Simulation summary

| crystal | system | theory | remark | shortest bond length Co-Co [Å] | longest bond length Co-Co [Å] | bond length Co-Si (to the adsorbate) [Å] | bond length Co-Cl (to the adsorbate) [Å] |
|---|---|---|---|---|---|---|---|
| clean Co(0001) | surface Co atom (bonded to 9 Co, and to Si and Cl of the adsorbate; 0.2 Å above the adsorbate-free surface's top heavy atom) beside reacted SiCl4 (split into Cl2Si (on Co) and 2 × Cl (on Co)), coverage 1.19 per nm² | r2SCAN+rVV10 | other products may be lower | 2.40 | 2.54 | 2.35 | 2.37 |